DFT results

- KRbSr2Cl6 [Cmmm, orthorhombic]: PET-MAD-S 1.6 (machine-learned potential) bulk modulus 23 GPa
- Sc4AlRu3 [Im-3m]: DFT-r2SCAN transverse speed of sound in a polycrystal 3.127 km/s, elastic Debye temperature 404.9 K
- YScTa2O8 [P2, monoclinic], neutral V(O) (next to 1 Sc, 1 Ta and 1 Y), 24-atom supercell: HSE06+D3(BJ) computed widest gap near the Fermi level 3.609 eV, computed gap between filled and empty levels 1.893 eV
- Re2MoO9 [Cmmm, orthorhombic], Br(O) (site 3 of 4), 1 of 18 replaced: DFT-PBE lattice constant a 7.351 Å, lattice constant b 12.84 Å, lattice constant c 4.031 Å, mean distance from the doped site to its 2 nearest neighbours 2.269 Å, change in volume per atom 5.994 %